Calculated properties

Calculations on the Mo surface vacancy on bcc Mo(111) (larger supercell (135 sites), unreconstructed surface) with RPBE (remark: not checked against measurements; this ideal face wouldn't be stable in equilibrium) yield an energy of formation relative to the bulk of 0.40 eV. With rev-vdW-DF2, we obtain for BH2 adsorbed on Ru(0001) precovered with 2.5 acac per nm² (1.59 nm² cell, acac: acetylacetonate) (remark: this method missed its lab check on clean surfaces) a formation energy ΔEf with respect to gaseous BH₃ and H₂ of -1.96 eV. With RPBE//rev-vdW-DF2, we obtain for Rh(cod)Cp adsorbed on Rh(111) precovered with 5.1 O per nm² (1.57 nm² cell, cod: 1,5-cyclooctadiene) (remark: the same calculation in rev-vdW-DF2 missed its lab check on clean surfaces) a formation energy (against Rh(cod)Cp(g)) of 0.35 eV and a shift in adsorption energy vs. the clean surface (positive if weaker) of 0.16 eV. Calculations on an O vacancy in amorphous InGaZnO4 (mean over 5 sites with 2 In + 1 Zn around the O site, Fermi level at the conduction band minimum, against ½O2) with HSE06 (remark: a learned potential made the glass; not checked against measurements) yield a charged-state formation energy (q = +2) of 2.92 eV.